Calculated properties

rVV10 predicts that GaIn7S3Se5 (space group P3m1) (pressure: 3 GPa) has a cell volume per atom of 26.7 Å3/atom. PBEsol gives In5PSb4 (space group I-4) (at 3 GPa) a Voigt–Reuss–Hill shear modulus of 22.24 GPa, a Hill-averaged Young's modulus of 59.38 GPa, a single-crystal elastic constant C11 of 84.51 GPa, a single-crystal elastic constant C12 of 44.50 GPa, a single-crystal elastic constant C13 of 50.41 GPa and a single-crystal elastic constant C33 of 79.43 GPa. r2SCAN predicts that NaLaTi2O6 (space group P4/mmm) (-2% biaxial strain in the (100) plane) has a lattice parameter c of 7.670 Å, a theoretical density of 5.157 g cm⁻³, a mean NN distance of 2.062 Å, a shortest La–X distance (X in the first shell) of 2.617 Å, a maximum first-shell bond length around lanthanum of 2.725 Å and a relative change in the (100) interplanar spacing of 1.333 %. HLE17 predicts that C8O4Se2 (space group Pnnm) has a hole eff. mass (directional harmonic avg.) of 1.398 m_e. HSE06 gives the Au-In compound Au5In (space group P4/mmm) a DOS near EF (about ±0.2 eV) of 0.246 states/eV per atom and an energy relative to the R32 phase of 49.20 meV/atom. PBEsol predicts that ZrTi2GeO8 (space group Cm) has a heat of formation of -2.86 eV atom⁻¹. HSE06 gives a free-standing 2D crystal of ordered Sn0.5Ge0.5O2 a calculated minimum direct energy gap of 4.864 eV. HSE06 predicts that Lu2SSe2 (space group Immm) (-2% uniaxial strain along [001]) has a calculated minimum direct energy gap of 2.332 eV.